Calculated properties

- KH (Fm-3m): r2SCAN shifted to the HSE06 gap onset of direct absorption at 10 per μm 4.59 eV, direct absorption at 589 nm 0.00 per μm, efficiency of an ideal solar cell 0.5 μm thick by direct absorption 0.0 %
- InMgSrZn$_{2}$ (Imm2): r2SCAN mean Bader charge (Sr) 1.34 e, mean Bader charge (Mg) 1.41 e, mean Bader charge (Zn) -0.78 e, mean Bader charge (In) -1.18 e
- MoV$_{2}$Zr (Immm): r2SCAN mean interband ε2 from 800 to 2500 nm 43
- RbMgNpBr6 (P-31c): r2SCAN+U sizes of spin moments (with spin-orbit coupling, Np) 3.66 μB, net spin moment (with spin-orbit coupling) 3.89 μB per formula unit